DFT results

amorphous Al2O3 with 7.2 F per nm², surface Al atom (bonded to 2 F and 2 O; 1.0 Å below the surface's top heavy atom) | r2SCAN ΔSCF on r2SCAN+rVV10 geometries (remark: its lab check passed, but had no case like this; one small patch, and a learned potential made the glass; the surface is metastable, as it has a lower form) | core-level Al 2p3/2 binding-energy shift (relative to the substrate's own line): 0.00 eV | initial-state part of the Al 2p3/2 shift (relative to the substrate's own line): -0.64 eV | final-state (screening) part of the Al 2p3/2 shift (relative to the substrate's own line): 0.64 eV